First-principles data

| Formula | Symmetry | Functional | Remark | Formation energy [eV atom⁻¹] |
|---|---|---|---|---|
| Al4PAs2Sb | P-42m | PBEsol+D3 | doubtful: it includes the strain energy of another functional's geometry | -0.34 |